Simulation summary

| Crystal | System | Method | Remark | Result |
|---|---|---|---|---|
| a-InGaZnO4 (low density, 5.24 g/cc) | Zn atom (bonded to 3 O; 2.32 Å from the defect) at an O vacancy holding one H (charge +1; as H on metal; the missing O was bonded to 1 In and 2 Zn; nearest metals In at 1.9 Å, Zn at 2.2 Å, Zn at 2.3 Å, Zn at 3.3 Å and In at 4.1 Å) | HSE06 on r²SCAN geometries | such values missed their lab check; a learned potential made the glass; includes a lasting rearrangement of the glass | C_Q(⁶⁷Zn) 49.3 MHz |
| amorphous oxide of In and Zn in the atomic ratio 1:3 | Zn atom (bonded to 4 O at 1.93 to 2.07 Å), defect-free, melt-quenched sample 2 | HSE06 on r²SCAN geometries | such values missed their lab check; a learned potential made the glass | C_Q(⁶⁷Zn) 22.7 MHz |
| amorphous In-Ga-Zn oxide (In:Ga:Zn = 1:3:6) | Zn atom (bonded to 4 O; 3.30 Å from the defect) at an O vacancy holding two H (charge 0; as two H on metals; the missing O was bonded to 1 Ga and 3 Zn; nearest metals Zn at 2.0 Å, Zn at 2.1 Å, Ga at 2.6 Å, Zn at 2.8 Å and Zn at 3.3 Å) | r2SCAN meta-GGA | such values missed their lab check; a learned potential made the glass | C_Q(⁶⁷Zn) 27.2 MHz; electric field gradient asymmetry parameter 0.30 |
| amorphous In-Ga-Zn oxide (In:Ga:Zn = 5:1:6) | Zn atom (bonded to 5 O; 3.06 Å from the defect) at interstitial H (charge -1; as a hydroxyl; nearest metals In at 2.2 Å, Zn at 2.4 Å, Zn at 2.5 Å, In at 2.5 Å and In at 2.9 Å) | r2SCAN meta-GGA | such values missed their lab check; a learned potential made the glass; metals trap two of the electrons, and in HSE06 such forms are almost never as stable as charge +1; includes a lasting rearrangement of the glass | C_Q(⁶⁷Zn) 12.4 MHz; electric field gradient asymmetry parameter 0.79 |